* K2PbZrS4 in P2/m: r2SCAN+rVV10 V/N 25.5 Å^3/atom
* Sr2Au6InGa in C2/m: r²SCAN V/N 24.1 Å^3/atom
* FeSc2VO6 in P1: r2SCAN+U V/N 11.0 Å^3/atom
* YPdAl6 in P4/mmm: r²SCAN V/N 18.7 Å^3/atom
* Rb2BaP2O6 in C2/m: r²SCAN V/N 18.0 Å^3/atom
* Li2Cu2TiTe4 in C2/m: r2SCAN+rVV10 V/N 22.3 Å^3/atom
* Ni2Ga2Al in P-3m1: r²SCAN V/N 13.5 Å^3/atom
* Sr3Cu2 in R-3: r²SCAN V/N 33.4 Å^3/atom
* Sr2CaPd6Pt3 in R-3m: r²SCAN V/N 19.0 Å^3/atom
* MgNi2In2 in P-3m1: r²SCAN V/N 17.1 Å^3/atom
* WMo2Te4S2 in P3m1: r2SCAN+rVV10 V/N 23.5 Å^3/atom
* La2MoC2 in P4_2/mnm: r²SCAN V/N 18.2 Å^3/atom
* La2ZnAs4 in P-4m2: r²SCAN V/N 24.0 Å^3/atom
* Rh2SnGe in Pmmn: r²SCAN V/N 17.2 Å^3/atom
* Sr2Pd3GaSi4 in P-4m2: r²SCAN V/N 18.6 Å^3/atom
* Cs2Ce2PaSe6 in C2/m: r2SCAN+rVV10 V/N 37.2 Å^3/atom
* CaCuScSe3 in P2_1/m: r²SCAN V/N 22.1 Å^3/atom
* Na4Ce2Cl9 in P-3c1: r2SCAN+U V/N 27.7 Å^3/atom
* RbCrSnO4 in Pm: r2SCAN+U V/N 15.6 Å^3/atom
* Sc3ZrSn2N2 in P3m1: r²SCAN V/N 17.0 Å^3/atom
* NiPd2Au in P4/mmm: r²SCAN V/N 14.7 Å^3/atom
* AgNi2I6 in P-31m: r2SCAN+U+rVV10 V/N 30.7 Å^3/atom
* PdCuP in F-43m: r²SCAN V/N 14.5 Å^3/atom
* NaLi2ICl6 in P1: r2SCAN+rVV10 V/N 25.4 Å^3/atom